Compound	Symmetry	System	Theory	Formation energy [eV per atom]	experiment
CZr$_{9}$	P6$_{3}$/mmc, #194	-	DFT-r2SCAN	-0.20	-
NiO$_{5}$PSb	C2/c, #15	-	r2SCAN+U+rVV10	-1.90	-
AlMoS$_{5}$Zr	P3, #143	-	r2SCAN+rVV10	-1.29	-
RhVS3	P21/m	-	r2SCAN+rVV10	-0.93	-
Cu2TaAl	Cm	-	DFT-r2SCAN	-0.22	-
Ag$_{3}$GaSe$_{4}$Sr	Pca2$_{1}$, #29	-	r2SCAN+rVV10	-0.77	-
Cr$_{2}$NiS$_{4}$	C2/m, #12	-	DFT-r2SCAN	-0.89	-
TbH3	Pmma	-	DFT-r2SCAN	-0.66	-
CaAgCoF6	P212121	-	r2SCAN+U	-2.63	-
hafnium(IV) carbonate (Hf(CO$_{3}$)$_{2}$)	P2$_{1}$/c, #14	-	r2SCAN+rVV10	-2.20	-
FePtRe$_{2}$	P$\bar{6}$m2, #187	-	DFT-r2SCAN	0.08	-
CrHfSn$_{2}$	P4/nmm, #129	spin-restricted	DFT-r2SCAN	0.12	-
B$_{2}$Mn$_{6}$Si	P$\bar{6}$, #174	-	DFT-r2SCAN	-0.25	-
AsIrS$_{3}$	P2/m, #10	-	r2SCAN+rVV10	-0.36	-
Sc2TiSnO6	P-31c	-	r2SCAN+rVV10	-3.22	-
IrTe	P6$_{3}$/mmc, #194	-	DFT-r2SCAN	0.07	-
Te$_{5}$Ti$_{4}$	P$\bar{1}$, #2	-	r2SCAN+rVV10	-0.85	-
Fe$_{2}$LiMo$_{3}$N$_{6}$	Cmcm, #63	-	DFT-PBEsol	-0.51	-
B$_{12}$Cr$_{2}$V$_{5}$	Immm, #71	-	DFT-r2SCAN	-0.71	-
Cr$_{2}$GeZn	P6$_{3}$/mmc, #194	-	DFT-r2SCAN	0.11	-
CdZnTe2	I-42d	-	r2SCAN+rVV10	-0.52	-
La$_{2}$O$_{5}$Sn	Pnma, #62	-	r2SCAN+rVV10	-3.09	-
CuMgCrTe3	P3m1	-	r2SCAN+rVV10	-0.49	-
AgMg$_{2}$O$_{8}$P$_{2}$	I4cm, #108	-	DFT-r2SCAN	-2.34	-
Pt$_{4}$ThZr$_{3}$	Pmc2$_{1}$, #26	-	DFT-r2SCAN	-1.20	-
zirconium mononitride (ZrN)	P6$_{3}$/mmc, #194	spin-restricted	DFT-r2SCAN	-1.95	ZrN (Fm-3m): formation enthalpy = -87 kcal/mol, or -1.89 eV/atom (298 K)
PdSc2O4	P21/c	-	DFT-r2SCAN	-2.84	-
P$_{4}$Sb$_{2}$Zn$_{3}$	P2, #3	-	r2SCAN+rVV10	-0.18	-
CoI$_{7}$TiY	P$\bar{1}$, #2	-	r2SCAN+U+rVV10	-1.00	-
beryllia (BeO)	Pnma, #62	-	DFT-r2SCAN	-2.91	BeO (P63mc): formation enthalpy = -609.4 kJ/mol (298 K)
Co$_{6}$Ni$_{3}$S$_{8}$	R3m, #160	-	r2SCAN+rVV10	-0.46	-
BiFe$_{4}$O$_{9}$Sb	Pmc2$_{1}$, #26	-	r2SCAN+U	-1.61	-